Computed values

Co8Mn3Si5 (221) in Pm-3m
functional: r2SCAN
E_surf: 2.6 J/m^2

Ti3ZnBi2Sr2O12 (112) in C2
functional: r2SCAN
E_surf: 1.0 J/m^2

NbK2SbO6 (211) in Fm-3m
functional: r2SCAN
E_surf: 1.1 J/m^2

Ni5Si3 (120) in Amm2, no spin
functional: r2SCAN
E_surf: 1.5 J/m^2

CaLi2O (001) in P4/nmm
functional: r2SCAN
E_surf: 0.5 J/m^2

AlSiO2N (110) in Cc
functional: r2SCAN
E_surf: 1.6 J/m^2

TiZnCu2S4 (112) in I-4
functional: r2SCAN
E_surf: 0.6 J/m^2

CdBi2Se4 (0001) in R-3m
functional: r²SCAN+D4
E_surf: 0.1 J/m^2

NF3 (nitrogen trifluoride) in P-3, (12-32) surface plane
functional: r²SCAN+rVV10
remark: perhaps lowered by a distortion
E_surf: 0.1 J/m^2

Hf3C2N (103) in Immm
functional: r2SCAN
E_surf: 1.8 J/m^2

CuAu-type In0.5Ga0.5As (112)
functional: r²SCAN+rVV10
E_surf: 0.7 J/m^2

VNbB2 (113) in Amm2
functional: r2SCAN
E_surf: 3.5 J/m^2

Co3Sn3Ge3IrTe6 (11-20) in R-3, no spin
functional: r2SCAN
remark: may be polar
E_surf: 0.9 J/m^2

Ca2C3 in I-43d, (321) surface
functional: r2SCAN
remark: perhaps lowered by a distortion
E_surf: 0.8 J/m^2

willemite-II silicon nitride (100)
functional: r2SCAN
E_surf: 2.9 J/m^2
experiment: Si3N4 (phase not stated): mean surface energy = 1.8 J/m² (clean powder surface)

TiGeCl6 (01-15) in R3
functional: r²SCAN+rVV10
E_surf: 0.2 J/m^2

Nb2Hf2Ba3KO12 (201) in P4/mmm
functional: r²SCAN+rVV10
E_surf: 1.4 J/m^2

CaB2C14 (010) in Cmm2
functional: r2SCAN
remark: may be polar
E_surf: 0.6 J/m^2

ScCuS2 (011) in Pnma
functional: r2SCAN
E_surf: 0.6 J/m^2

ZrHfO (2-1-11) in P31m
functional: r2SCAN
E_surf: 1.9 J/m^2

LiSb3O8 (111) in P2_1/c
functional: r2SCAN
E_surf: 1.4 J/m^2

Pd2BaSb2 (103) in P4/nmm
functional: r2SCAN
E_surf: 0.7 J/m^2

Ta7Cu3O19 (100) in C2
functional: r²SCAN+U
E_surf: 0.7 J/m^2

Al5ZnAs6 (10-10) in P31m
functional: r2SCAN
E_surf: 0.7 J/m^2